ωB97M-V//ωB97X-D3(BJ) run on gas-phase protolysis Pt(MeCp)(CH3)3 + CH3OH → Pt(CH3O)(CH3)3 + MeCpH, MeCpH: 1-methylcyclopentadiene (remark: this method missed its lab check on activation energies; the saddle lies below the separated products) finished: 298 K activation enthalpy for the singlet channel measured from the separated-reactant asymptote = 86.8 kJ mol⁻¹
LAK with a full core hole on r2SCAN geometries run on amorphous multicomponent oxide with In, Ga and Zn cations in a mole ratio of 2:1:1, O atom (of a hydroxyl; neighbours Ga at 2.12 Å (which has 6 O), In at 2.18 Å (6 O), In at 2.33 Å (6 O); H at 0.978 Å; 0.98 Å from the defect) at interstitial H (charge +1; as a hydroxyl; nearest metals In at 2.6 Å, In at 2.8 Å, Ga at 2.8 Å, In at 2.9 Å and Ga at 3.1 Å) (remark: such values missed their lab check; a learned potential made the glass) finished: E_onset(with defect) − E_onset(without defect) for the same atom's O K-edge absorption = 2.28 eV, O K-edge XAS spectral centroid relative to that of the same atom in the absence of the defect = 0.81 eV
PBE0-D3(BJ)/SMD//B3LYP-D4 with no outer waters run on reaction [Ga(H2O)6]³⁺ + S2O3²⁻ ⇌ [Ga(S2O3)(H2O)5]⁺ + H2O in aqueous solution, ligand, in any protonation state: thiosulfate (remark: the same calculation in ωB97M-V/SMD missed its lab check; the method's mean absolute error on like measurements is 8.8 log units) finished: log10 K_assoc at T = 25 °C = 18.7
B3LYP-D4/C-PCM run on scission of the Si-N bond of Si(NHSiH3)2(OH)-NHSiH3 (a Si3N4 model cluster) by NH2O⁻ in aqueous solution, plus 3 explicit H2O, etchant conc. 1 M, proceeding associatively (remark: this method missed its lab check; ωB97M-V's Si-N barriers are far below those from measured etch rates) finished: G(top) − G(bottom) at 25 °C for the two points that set the ωB97M-V barrier = 68.0 kJ mol⁻¹
PBE0-D3(BJ) on r2SCAN+rVV10 geometries run on Si32P4O74 model of phosphosilicate glass with one phosphorus atom per eight silicon atoms, reaction Si-O + H2O → Si-OH + H-O of one molecule with one Si-O bond, attack on Si bonded to 4 O, cleaving one typical 1.62 Å bond to O that bridges 2 Si at 148° (remark: not checked against measurements; the glass is a bond-switching model) finished: pre-reactive complex energy relative to the separated reactants (free molecule and empty glass) = -0.12 eV
r2SCAN-D4//ωB97X-D3(BJ) run on gas-phase abstraction Ru(EtCp)(dmpd) + CH3 → Ru(CH3C(CH2)CHC(CH2)CH2)(EtCp) + CH4, dmpd: 2,4-dimethylpentadienyl (remark: the same calculation in ωB97M-V missed its lab check on transition metals' reaction enthalpies) finished: enthalpy change of the reaction at 298 K = -40.0 kJ mol⁻¹
hybrid DFT (HSE06) run on beta-silicon nitride, Pt_Si, charge -3, spin 1/2, about C1 symmetry, nucleus: Si with 4 N at 1.70 to 1.76 Å, 2.84 Å from the atom with the most spin (remark: the isotropic part lacks core polarization) finished: weakest principal silicon-29 hyperfine coupling = 4.62 MHz, middle principal silicon-29 HFC value by magnitude = 6.06 MHz, largest-magnitude principal value of the ²⁹Si hyperfine tensor = 6.48 MHz
DFT (r2SCAN) run on Ru atom added to borophosphosilicate glass (3 B : 2 P : 14 Si), charge state +1, ground-state site in each structural model, averaged over models (remark: the glass is a bond-switching model) finished: q_Bader(Ru) = 0.81 e, total magnetization = 3 Bohr magnetons
DFT (r2SCAN) run on low-density amorphous InGaZnO4 (4.75 g/cm³), Ga atom (bonded to 4 O; 2.46 Å from the defect) at an O vacancy (charge 0; the missing O was bonded to 1 In and 2 Ga; nearest metals In at 1.6 Å, Ga at 1.6 Å, Ga at 2.5 Å, Ga at 3.3 Å and Ga at 3.6 Å) (remark: such values missed their lab check; a learned potential made the glass; includes a lasting rearrangement of the glass) finished: nuclear quadrupole coupling constant C_Q of ⁷¹Ga = 29.3 MHz, electric-field-gradient (EFG) asymmetry η = 0.63
CCSD(T)//ωB97X-D3(BJ) run on electron attachment to an isolated Si(SH)4 molecule with dissociation into neutral Si(SH)3 and the SH⁻ anion (remark: not checked against measurements) finished: 0 K thermochemical threshold energy = 1.45 eV
ωB97X-D3(BJ) run on gaseous SnF4(PH3)⁺, doublet, in loosely held pieces, cation of: tetrafluoro(phosphine)tin finished: shortest Sn–F distance = 1.863 Å, distance between Sn and P = 4.271 Å
rev-vdW-DF2 run on acac_ad + H2O_ad → Hacac_ad + OH_ad on the (0001) surface of Co, Hacac: acetylacetone (enol), acac: acetylacetonate (remark: this method missed its lab check) finished: barrier height from the separately adsorbed reactants = 0.30 eV